First-principles data

BaInSr<sub>2</sub> (P4mm, #99) | HSE06 | electronic density of states near the Fermi level (within about 0.4 eV): 0.754 states/eV per atom
NiY<sub>2</sub>Zn (P4/mmm, #123) | SevenNet-0 (machine-learned potential) | B<sub>0</sub>: 64 GPa
GaScY (P4/nmm, #129), (100) facet, 6.4 Å thick film | PET-MAD-S 1.6 (machine-learned potential) | surface energy per unit area: 1.34 J m-2
As<sub>3</sub>CrMoP (Cm, #8) | HSE06 | electronic density of states near the Fermi level (within about 0.4 eV): 0.148 states/eV per atom | mixing energy relative to MoCrAs<sub>4</sub> and MoCrP<sub>4</sub> in the Cm structure: -6.642 meV atom⁻¹
AsCoO<sub>4</sub> (Pnc2, #30), Zn on the Co site (Zn<sub>Co</sub>), 1 out of 4 | HSE06 | computed width of the largest electronic gap close to E<sub>F</sub>: 2.146 eV | computed highest occupied to lowest unoccupied eigenvalue gap: 0.335 eV | net spin magnetisation per cell: 1 μB | max. atomic spin moment m<sub>s</sub>: 0.229 μB
Ni<sub>2</sub>P<sub>2</sub>Tb (I4/mmm, #139) | mBEEF | magnetic moment per atom: 1.17 μB/atom
FePtTi<sub>2</sub> (P4/mmm, #123), (110) facet, 6.0 Å thick film | mBEEF (remark: doubtful: it includes the strain energy of another functional's geometry) | surface energy per unit area: 2.22 J m-2
Gd<sub>2</sub>O<sub>5</sub>Zr (Cmcm, #63), (001) facet, 16.3 Å thick film | HSEsol | ionisation energy: 4.90 eV
Cu<sub>4</sub>GaPd<sub>7</sub> (P-3m1, #164) | PET-OMAD-S (machine-learned potential) | volume: 13.5 Å^3/atom
B<sub>2</sub>KO<sub>6</sub>Sb (R-3, #148), neutral interstitial Cu (Cu<sub>i</sub>), 40-site supercell | r²SCAN | largest displacement magnitude among host-lattice atoms: 0.383 Å
CaO<sub>6</sub>Ra<sub>2</sub>W (Fm-3m, #225) | r²SCAN (remark: doubtful) | directionally averaged hole effective mass (harmonic mean): 2.408 m_0
Al<sub>3</sub>PtTaTi (P6<sub>3</sub>mc, #186) | PET-OMat-S (machine-learned potential) | Hill-averaged shear modulus G<sub>H</sub>: 86.11 GPa | VRH Young's modulus: 217.5 GPa | highest zone-center phonon frequency of the computed cell: 524.4 1/cm | mixing energy relative to Ta<sub>2</sub>PtAl<sub>3</sub> and Ti<sub>2</sub>PtAl<sub>3</sub> in the P63/mmc structure: 19.28 meV atom⁻¹ | Poisson's ratio (Voigt–Reuss–Hill average): 0.263 | polycrystalline longitudinal elastic wave velocity v<sub>l</sub>: 5.480 km s⁻¹
Ga<sub>8</sub>Ru<sub>3</sub>Y<sub>3</sub> (C2/m, #12), Fe on the Ru site (Fe<sub>Ru</sub>) (4-fold site), 1 out of 6 | r²SCAN+rVV10 | substitution energy E<sub>sub</sub>: 0.52 eV
paratellurite (O<sub>2</sub>Te), Ca on the Te site (Ca<sub>Te</sub>), 1 out of 8 | vdW-DF3-opt2 (remark: doubtful: it includes the strain energy of another functional's geometry) | substitution energy E<sub>sub</sub>: -3.61 eV
Au<sub>2</sub>Ca<sub>2</sub>Zn (P4/mbm, #127), (100) facet, 11.0 Å thick film | sX-LDA (remark: doubtful) | electronic density of states near the Fermi level (within about 0.2 eV): 0.369 states/eV per atom
Pt3Au2 (P-3m1), neutral Au vacancy, 35-atom cell | r²SCAN | electronic density of states near the Fermi level (within about 0.4 eV): 0.913 states/eV per atom